With harmonic transition-state theory on r2SCAN+rVV10//rev-vdW-DF2, we obtain for the reaction Ru(C6H6)(chd)* → Ru(cyclo[CCHCHCHCHCH])(chd)* + H* on Ru(10-15) (chd: 1,3-cyclohexadiene) (remark: the same calculation in rev-vdW-DF2 missed its lab check on barriers) a log10(k_f/s⁻¹) at 200 °C of 11.6, a log10(k_f/s⁻¹) at 300 °C of 11.9, a log10(k_f/s⁻¹) at 400 °C of 12.1, a log10 of the reverse reaction rate per site in s⁻¹ at unit coverages and 300 °C of -7.0 and a reactive sticking coefficient at 300 °C (log10) of 0.0.

With harmonic transition-state theory on RPBE//rev-vdW-DF2, we obtain for the dissociation of adsorbed CH2 into adsorbed CH and H on Mo(111) a log10(k_f/s⁻¹) at 200 °C of 9.4, a log10(k_f/s⁻¹) at 300 °C of 10.0, a log10(k_f/s⁻¹) at 400 °C of 10.4 and a log10 of the reverse reaction rate per site in s⁻¹ at unit coverages and 300 °C of 6.1.